| crystal | space group | system | functional | result |
|---|---|---|---|---|
| Bi<sub>2</sub>Sb<sub>2</sub>Te<sub>3</sub>Se<sub>3</sub> | - | two-dimensional crystal, +0.8% in-plane biaxial strain | HSE06@PBE | theoretical E<sub>gap</sub> 0.8 eV |
| GeTiO<sub>2</sub>Te | I4mm | - | PBEsol | formation energy per atom -1.6 eV per atom |